Compound; Space group; Functional; Remark; Energy of formation [eV/atom]
monoclinic GaAl₂InN₃As; Pm; PET-OMat-S (machine-learned potential); -; -0.5
tetragonal BaSb₇O₉; P4/mmm; BEEF-vdW; doubtful: it includes the strain energy of another functional's geometry; -1.1
monoclinic ordered Cs₂Mg₀.₅Cd₀.₅Sn; C2/m; DFT-r2SCAN; -; -0.3
monoclinic CoGdC₂; Cc; DFT-HSE06; -; -0.3
rhombohedral TiMgBr₆; R-3; WC; -; -1.5
tetragonal CuPt₄Mn₃; P4/mmm; DFT-r2SCAN; "not the ground state; doubtful: it relaxed to a cell whose proportions differ from the given one's by over 8%"; -0.6
monoclinic CdSrBa₂Te₄; P2/m; DFT-r2SCAN; -; -1.6
tetragonal Cd₂SeO; P-4m2; DFT-PBEsol; -; -0.7
monoclinic PbHf₃In₄Te₄; Pm; BEEF-vdW; doubtful: it includes the strain energy of another functional's geometry; 0.1
Tl4CdHgSi2S8; P-42m; PET-OMat-S (machine-learned potential); -; -0.5
hexagonal NiCo₅Rh₄; P-6m2; DFT (LDA); doubtful: it includes the strain energy of another functional's geometry; 0.1
Ti3HfSSe7; Cm; r²SCAN+rVV10; -; -1.4
monoclinic C₁₄H₂₄Pb₂; C2/m; r²SCAN+D3(BJ); -; 0.0
orthorhombic ordered Cd₀.₂₅Zn₀.₇₅Se₀.₂₅Te₀.₇₅; Amm2; DFT (LDA); doubtful: it includes the strain energy of another functional's geometry; -0.4
Ag3CuSe2; R32; DFT-HSE06; doubtful: it includes the strain energy of another functional's geometry; -0.2
rhombohedral CoMnF₆; R-3; DFT-HSE06; doubtful: it includes the strain energy of another functional's geometry; -2.5
rhombohedral CuNi₅Sb₂; R-3m; DFT-PBEsol; -; -0.1
hexagonal Rh₆YGe₄; P-6m2; TPSS; doubtful: it includes the strain energy of another functional's geometry; -0.8
Mg2InN; R-3m; r²SCAN+SOC; -; -0.6
BiGaO3; R-3c; MS0; -; -1.5
tetragonal In₂RuNiLa; P4/nmm; DFT-PBEsol; -; -0.2
Sb2Au2Sn; P3m1; DFT-r2SCAN; -; 0.1
cubic PbCd₃Te₄; Pm-3m; MS1; -; -0.3
trigonal MoHfSi₂C₄; P3m1; MACE-MPA-0 (machine-learned potential); doubtful: it relaxed to a cell whose proportions differ from the given one's by over 8%; 0.1